Simulation summary

1. cesium antimony bromide (Cs$_3$Sb$_2$Br$_9$) [P$\bar{3}$m1], 121Sb Mössbauer parameters: r²SCAN+rVV10 antimony isomer shift referenced to InSb -8.65 mm/s, electric quadrupole interaction parameter eQV_zz for antimony 1.74 mm/s, EFG tensor eigenvalue V$_{zz}$ for Sb -3.96 ×10²¹ V/m², electric field gradient asymmetry η at the antimony nucleus 0.00
2. RbGeSbBr6 [P312], 121Sb Mössbauer spectrum: r²SCAN+rVV10 antimony isomer shift referenced to InSb -9.89 mm/s, electric quadrupole interaction parameter eQV_zz for antimony 0.16 mm/s, EFG tensor eigenvalue V$_{zz}$ for Sb -0.37 ×10²¹ V/m², electric field gradient asymmetry η at the antimony nucleus 0.00